Computed values

LaMg<sub>3</sub>(110) [Fm-3m]/Ta<sub>5</sub>Ge<sub>3</sub>(110) [I4/mcm] stack | r2SCAN+rVV10 | work of separation W<sub>sep</sub> 2.78 J/m² | minimum interfacial distance 2.93 angstrom | contact potential across the interface -0.410 eV
TiN(100) [Fm-3m]/RbErO<sub>2</sub>(0001) [R-3m] stack | r2SCAN+rVV10 (remark: this method failed a lab check: work of separation) | work of separation W<sub>sep</sub> 0.267 J/m²
NdS(100) [Fm-3m]/Al(100) [Fm-3m] stack | r2SCAN+rVV10 | work of separation W<sub>sep</sub> 1.56 J/m² | minimum interfacial distance 3.32 angstrom | contact potential across the interface -1.74 eV
Cs<sub>2</sub>PbCl<sub>6</sub>(110) [Fm-3m]/Bi<sub>2</sub>Sn<sub>2</sub>O<sub>7</sub>(110) [Fd-3m] stack | r2SCAN+rVV10 | work of separation W<sub>sep</sub> 0.474 J/m² | minimum interfacial distance 2.91 angstrom | dipole potential step across the interface -0.290 eV
Nb(110) on MgAl2O4(001) (spinel structure) | r2SCAN+rVV10 (remark: this method failed a lab check: a work of adhesion's change between two substrates) | work of separation W<sub>sep</sub> 0.990 J/m² | interfacial work of adhesion (bounded above by 2γ of the metal) 0.987 J/m² | contact angle 127 deg
Fm-3m PbF2(111) on Fm-3m PbSe(111), fit 2 | r2SCAN+rVV10 | work of separation W<sub>sep</sub> 0.382 J/m² | minimum interfacial distance 2.91 angstrom | dipole potential step across the interface -0.304 eV
TiIr<sub>3</sub>(100) [Pm-3m]/LaP(100) [Fm-3m] stack | r2SCAN+rVV10 (remark: this method failed a lab check: work of separation) | work of separation W<sub>sep</sub> 2.96 J/m²
BaO(100) [Fm-3m]/Ge(100) [Fd-3m] stack, coincidence cell 3 | r2SCAN+rVV10 | work of separation W<sub>sep</sub> 0.727 J/m² | minimum interfacial distance 1.82 angstrom | dipole potential step across the interface -2.09 eV
Cs<sub>2</sub>SnCl<sub>6</sub>(111) [Fm-3m]/Cs<sub>2</sub>TeCl<sub>6</sub>(111) [Fm-3m] stack | r2SCAN+rVV10 | work of separation W<sub>sep</sub> 0.317 J/m² | minimum interfacial distance 3.66 angstrom | dipole potential step across the interface -0.0535 eV
P63/mmc GaS(0001) on R-3 CrCl3(0001) | r2SCAN+rVV10 | work of separation W<sub>sep</sub> 0.247 J/m² | minimum interfacial distance 3.72 angstrom | dipole potential step across the interface 0.0310 eV
CaS(100) [Fm-3m]/CoAsS(010) [Pca2<sub>1</sub>] stack | r2SCAN+rVV10 | work of separation W<sub>sep</sub> 0.800 J/m² | minimum interfacial distance 2.80 angstrom | dipole potential step across the interface -0.871 eV
ZrO<sub>2</sub>(101) [P4<sub>2</sub>/nmc]/Sb<sub>2</sub>Te<sub>2</sub>Se(0001) [R-3m] stack | r2SCAN+rVV10 | work of separation W<sub>sep</sub> 0.332 J/m² | minimum interfacial distance 3.16 angstrom | dipole potential step across the interface 0.0941 eV
P63mc CdBr2(0001) [4H polytype] on P63/mmc MnTe(0001), fit 2 | r2SCAN+rVV10 | work of separation W<sub>sep</sub> 0.144 J/m² | minimum interfacial distance 4.11 angstrom | dipole potential step across the interface 0.00242 eV
Fm-3m NdTe(100) on Fm-3m CaO(100) | r2SCAN+rVV10 (remark: this method failed a lab check: work of separation) | work of separation W<sub>sep</sub> 0.502 J/m²
TiN(100) [Fm-3m]/LiOH(001) [P4/nmm] stack | r2SCAN+rVV10 (remark: this method failed a lab check: work of separation) | work of separation W<sub>sep</sub> 0.567 J/m²
BaS(100) [Fm-3m]/MgH<sub>2</sub>(100) [P4<sub>2</sub>/mnm] stack | r2SCAN+rVV10 | work of separation W<sub>sep</sub> 0.591 J/m² | minimum interfacial distance 2.45 angstrom | dipole potential step across the interface -2.11 eV
ZrN(100) [Fm-3m]/NiAl(110) [Pm-3m] stack | r2SCAN+rVV10 | work of separation W<sub>sep</sub> 2.16 J/m² | minimum interfacial distance 1.99 angstrom | contact potential across the interface -2.77 eV
Co<sub>2</sub>FeAl(110) [Fm-3m]/CaSnO<sub>3</sub>(100) [Pnma] stack, coincidence cell 3 | r2SCAN+rVV10 (remark: this method failed a lab check: work of separation) | work of separation W<sub>sep</sub> 2.24 J/m²
LiBr(100) [Fm-3m]/Bi<sub>2</sub>O<sub>2</sub>Se(101) [I4/mmm] stack | r2SCAN+rVV10 | work of separation W<sub>sep</sub> 0.346 J/m² | minimum interfacial distance 1.85 angstrom | dipole potential step across the interface 0.663 eV
InSb(110) [F-43m]/ScAuSn(110) [F-43m] stack | r2SCAN+rVV10 | work of separation W<sub>sep</sub> 1.84 J/m² | minimum interfacial distance 2.78 angstrom | dipole potential step across the interface -0.254 eV
Nd<sub>2</sub>O<sub>2</sub>Se(01-11) [P-3m1]/SrSe(100) [Fm-3m] stack | r2SCAN+rVV10 | work of separation W<sub>sep</sub> 0.479 J/m² | minimum interfacial distance 2.60 angstrom | dipole potential step across the interface 0.302 eV
Fm-3m SrTe(100) on F-43m CdTe(100) | r2SCAN+rVV10 | work of separation W<sub>sep</sub> 0.607 J/m² | minimum interfacial distance 3.19 angstrom | dipole potential step across the interface -1.17 eV
B<sub>6</sub>As(01-12) [R-3m]/GaN(10-10) [P6<sub>3</sub>mc] stack | r2SCAN+rVV10 | work of separation W<sub>sep</sub> 3.13 J/m² | minimum interfacial distance 1.54 angstrom | dipole potential step across the interface 0.459 eV
Cmcm NaAlF4(010) on P42/mnm MgF2(110) | r2SCAN+rVV10 | work of separation W<sub>sep</sub> 0.260 J/m² | minimum interfacial distance 2.26 angstrom | dipole potential step across the interface -0.406 eV